Calculated properties

| formula | case | method | remark | result |
|---|---|---|---|---|
| unsupported 6-cation-layer HfO₂ (010) slab cleaved from the monoclinic P21/c phase | 2-by-1 cell, both faces clean | LDA on r2SCAN+rVV10 geometries | not checked against measurements | E_surf (mean of both faces) 1.73 J/m²; energy above the bulk monoclinic (P21/c) polymorph 474.9 meV per cation; vacuum-level difference ΔE_vac between the two sides (absolute value) 0.00 eV |
| Pca2_1 ZrO₂ (101) slab in vacuum (8 cation layers) | c-axis polarization, 37 Å² cell, 1 H₂O added to each surface, 1 H⁺ relocated from the positively poled to the negatively poled surface | LDA on r2SCAN+rVV10 geometries | not checked against measurements | E_surf (mean of both faces, relative to the crystal and free H2O at 0 K) 0.89 J/m²; energy with respect to the bulk monoclinic (P21/c) phase and isolated H₂O at 0 K 297.1 meV per cation; total energy of the corresponding bulk phase relative to the bulk m-phase (P21/c) 40.1 meV per cation; reaction energy per cell of the bare film taking up H₂O (negative when exothermic) -5.251 eV |
| T-phase (P42/nmc) Hf₀.₅Zr₀.₅O₂ (112) film with 8 layers of metal ions and vacuum on both sides | indexed with a = 3.6 Å, b = 3.6 Å, c = 5.2 Å, Hf and Zr on alternating planes, each surface with 1 NH in place of O per 37 Å² | LDA on r2SCAN+rVV10 geometries | not checked against measurements; it may have no barrier to the lower form; only metastable | E_surf (mean of both faces, relative to the crystal and free NH3 and H2O at 0 K) 2.24 J/m²; formation energy relative to bulk monoclinic P21/c and gas-phase NH₃ and H₂O at 0 K 726.7 meV per cation |